Computed values

crystal; symmetry; system; functional; remark; result
GdPt3; -; (111) film, about 9 Å thick, with Zr for the outermost Gd; DFT-r2SCAN; -; "density of states within about 0.2 eV of the Fermi energy 0.833 states/eV per atom; spin polarization near the Fermi level -0.69 %; largest on-site spin moment 6.985 μ_B"
ordered BiTe0.5Se0.5; R-3m, rhombohedral; -; DFT-PBEsol; -; E_f -0.15 eV/atom
NaYF4 (sodium yttrium fluoride); R-3m, rhombohedral; (11-20) slab, film 7.9 angstroms in thickness; DFT-PBE; -; IP 7.71 eV
Mo2S3Se; P-3m1; neutral Mo interstitial, 36-atom cell; PBE+D3(BJ); -; maximum displacement of a host atom from its unrelaxed position 1.494 Å
CoNiSi4; P4/nmm, tetragonal; (100) slab, film 3.8 angstroms in thickness; MACE-MPA-0 (machine-learned potential); -; specific surface energy 1.45 J/m^2
B1 scandium mononitride; -; (001) slab, film 11.3 angstroms in thickness; LAK; -; IP 3.83 eV
TiVWNbO8; Pmmm, orthorhombic; -; DFT-PBEsol; -; volume per atom 10.7 Å³ per atom
Cd2HgSSe2; Imm2; (100) surface, 6.4 Å film; PBE+D3(BJ); -; IP 5.51 eV
Ni2Au; C2/m; -; MACE-MPA-0 (machine-learned potential); -; B0 157 GPa
SrCaSbI; P4/mmm, tetragonal; -; DFT-PBEsol; -; E_f -1.30 eV/atom
Sn2Si4C5Ge; P3m1, trigonal; -; MACE-MPA-0 (machine-learned potential); -; "GH 72.37 GPa; Young's modulus E in the Hill approximation 185.3 GPa; single-crystal elastic constant C11 221.1 GPa; single-crystal elastic constant C12 77.11 GPa; single-crystal elastic constant C13 95.24 GPa; single-crystal elastic constant C33 308.0 GPa"
Re2S3Se; P3m1; -; PBE+D3(BJ); -; density of states within about 0.4 eV of the Fermi energy 0.733 states/eV per atom
SnSiO4; C2221; neutral Cu interstitial, 24-atom cell; DFT-r2SCAN; -; "computed largest energy gap near the Fermi level 1.505 eV; computed HOMO-LUMO gap 0.000 eV"
InBN2; P-4m2, tetragonal; point defect Pb_{In}, sublattice concentration 1/8; BLYP; doubtful: it includes the strain energy of another functional's geometry; substitution energy E_sub 2.82 eV
Ge2N2O; Cmc21; -; DFT-PBE; doubtful: it includes the strain energy of another functional's geometry; E_f -0.45 eV/atom
CsNaPdI2Br4; I-4m2, tetragonal; -; DFT-r2SCAN; -; electron effective mass 0.18 m₀